At the r2SCAN+rVV10//rev-vdW-DF2 level, decomposition of surface-bound CF into carbon and F adatoms on Mo(110) (remark: the same calculation in rev-vdW-DF2 missed its lab check) shows a reaction barrier measured from the adsorbed reactant of 0.71 eV.
At the rev-vdW-DF2 level, the reaction Ru(cymene)(chd)* → Ru(chd)* + cymene* on Ru(0001) precovered with 0.6 cymene per nm² (1.59 nm² cell, chd: 1,3-cyclohexadiene, cymene: p-cymene) (remark: this method missed its lab check on clean surfaces' barriers; the barrier may be too high, as the path starts above the reactants' lowest state) shows a reaction barrier measured from the adsorbed reactant of 0.96 eV.